hexagonal Hf₅Ir₃ (P6₃/mcm, #193), DFT-r2SCAN optimised crystal structure by LAK -> average carrier speed at the Fermi level 2.24 ×10⁵ m/s
elementary step CH₃C(N)N* → CH₃CN* + N* at the Al/Co-terminated (110) surface of CoAl by RPBE//rev-vdW-DF2 (remark: not checked against measurements) -> reaction energy with each species adsorbed separately -0.32 eV
cubic tungsten (Im3̄m, #229), γ-line for a rigid shift of 1/2[11̄1] on the (110) plane, normal strain of −3% across the plane (negative = compressive), σ⊥ held at the resulting value and its work included by RPBE on r²SCAN geometries (remark: not checked against measurements) -> unstable stacking energy, atoms relaxed only perpendicular to the fault plane 2003 mJ/m²
an isolated pair of neutral Li and Cs atoms, lowest electronic state found, relative to the separate atoms by scalar-relativistic MP2 (remark: not checked against measurements) -> E_int at R = 3 Å -0.216 eV
hexagonal aluminum nitride (P6₃mc, #186), Mg substituting for Al at a mixed (a+c) threading dislocation, 1/3⟨11-23⟩ dislocation on (11̄00), line parallel to [0001], energetically preferred core among those found, defect–defect distance along the line 10.0 Å by dielectric-dependent r²SCAN hybrid on r²SCAN geometries (remark: the same calculation in r2SCAN missed its lab check in Si; may not be converged with the cell's size) -> dislocation binding energy of the defect with charge -1, positive if attractive 1.33 eV
a-In–Ga–Zn–O with cation ratio In:Ga:Zn = 5:1:6, O atom (neighbours Zn at 1.91 Å (which has 4 O), Zn at 1.95 Å (4 O), Zn at 1.96 Å (5 O), Zn at 2.34 Å (5 O)), defect-free, melt-quenched sample 1 by LAK ΔSCF on r²SCAN geometries (remark: not checked against measurements; a learned potential made the glass) -> O 1s core-level shift (CLS) from the mean O binding energy in the pristine film -0.49 eV
polar orthorhombic (Pca21) Hf0.5Zr0.5O2 with Al on 6.25% of the cation sites, Ga on 6.25% of the cation sites and compensating vacancies on 3.12% of the O sites, stress-free, one quasi-random Hf14Zr14Al2Ga2O62 cell by r²SCAN (remark: not checked against measurements; the polar phase is strongly distorted) -> polycrystalline bulk modulus in the Hill approximation 181 GPa, Hill average of the shear modulus, μH 79 GPa
gaseous WO2F2, partial pressure 10 Pa in 100 Pa of N₂ by unimolecular rate theory on ωB97M(2)//PBE0-D3(BJ) (remark: the same calculation in ωB97M-V missed its lab check on main-group rates) -> log₁₀ k_uni,tot (s⁻¹), upper bound for one-step decomposition at T = 100 °C -63.3, log₁₀ k_uni,tot (s⁻¹), upper bound for one-step decomposition at T = 200 °C -46.5, log₁₀ k_uni,tot (s⁻¹), upper bound for one-step decomposition at T = 300 °C -35.6, log₁₀ k_uni,tot (s⁻¹), upper bound for one-step decomposition at T = 400 °C -28.1
amorphous Si₃N₄ with 4.3 NH₂ and 4.3 NH per nm², with adsorbed SiH₃(NiPr₂), non-dissociative adsorption, θ = 0.86 nm⁻² by ωB97M-V//r²SCAN+rVV10 (remark: not checked against measurements; one small patch, and a learned potential made the glass; the surface is metastable, as it has a lower form) -> adsorption energy, negative when adsorption is favourable -0.78 eV
AlCl₂(ads) → AlCl(ads) + Cl(ads) on Al-terminated γ-TiAl(110) by harmonic transition-state theory on r²SCAN+rVV10//rev-vdW-DF2 (remark: the same calculation in rev-vdW-DF2 missed its lab check on barriers; the slab's lower magnetic state isn't used) -> log₁₀ of the forward rate constant kf (s⁻¹) at 200 °C 8.8, log₁₀ of the forward rate constant kf (s⁻¹) at 300 °C 9.5, log₁₀ of the forward rate constant kf (s⁻¹) at 400 °C 10.0, log10 of the reverse rate constant in s⁻¹ at 300 °C, per site at unit coverages 11.5
InGaZnO₄ in the amorphous phase, O atom (bonded to 2 In and 1 Zn; 3.17 Å from the defect) at an O vacancy (charge 0; the missing O was bonded to 1 In, 1 Ga and 1 Zn; nearest metals Zn at 1.6 Å, Ga at 1.9 Å, In at 1.9 Å, Ga at 2.6 Å and Ga at 3.0 Å) by r²SCAN (remark: not checked against measurements; a learned potential made the glass; with the core hole its sign may differ) -> O 1s XPS binding energy shift (initial-state approximation) referenced to the mean of all O sites in the defect-free film -0.38 eV, O 1s binding energy shift in the initial-state approximation, relative to the same atom without the defect -0.10 eV
the reaction SiF* + H* → HF* + Si* on Si-terminated tetragonal WSi2(112) by harmonic transition-state theory on optB88-vdW//rev-vdW-DF2 (remark: the same calculation in rev-vdW-DF2 missed its lab check on barriers) -> log10 of the reverse rate constant in s⁻¹ at 300 °C, per site at unit coverages 8.0
Cu3Au-type NbIr₃, DFT-r2SCAN optimised crystal structure by r²SCAN with spin–orbit coupling + Boltzmann transport with a constant mean free path (remark: the same calculation in r2SCAN missed its lab check) -> apparent carrier density 1/(e·abs(⟨RH⟩)) at 295 K 9.09 ×10²² cm⁻³, Hall mobility per nm of mean free path at 295 K 0.515 cm²/Vs
SiO₂ glass, reaction Si-O + H2O → Si-OH + H-O of one molecule with one Si-O bond, at one 1.65 Å bond picked for a low product, with the attacked Si bonded to 4 O, and the leaving O to 2 Si at an angle of 157° to the bond, before the molecule comes by r²SCAN+rVV10 (remark: a learned potential made the glass) -> net Bader charge of the silicon atom under attack 3.27 e, QTAIM charge of the leaving O atom -1.64 e
polar orthorhombic zirconia, yttrium atom occupying a zirconium lattice site, atoms exchanged with reservoirs of the pure elements by rev-vdW-DF2 with HSE06 band edges (remark: not checked against measurements) -> formation energy with the Fermi level at midgap 0.37 eV, preferred defect charge q with the electron chemical potential at mid-gap -1 e
O vacancy near the interfaces of HfO₂ over SiO₂ on Si(001), 0.3 Å into the Si from interface 1, the upper (001) face of Si against SiO2, total charge 0, reaction: Si-Si + H2 → Si-H + H-Si by r²SCAN + harmonic transition-state theory (remark: one path at one site in one model; only H's modes are counted; no tunnelling; not checked against measurements) -> hydrogen/deuterium rate ratio of the forward reaction at 125 °C 2.7, hydrogen/deuterium rate ratio of the forward reaction at 400 °C 2.2, factor by which the reverse reaction is faster with hydrogen than with deuterium at 125 °C 2.5, factor by which the reverse reaction is faster with hydrogen than with deuterium at 400 °C 1.9